## orthorhombic MgSiN2 in Pna21, B substituting for Si, 1 in 8
LDA results
remark: doubtful: the moment doesn't fit the electron count, so bands are partly filled on this k-mesh
net spin moment of the cell: 0.865 μB
largest spin moment on one atom: 0.173 μB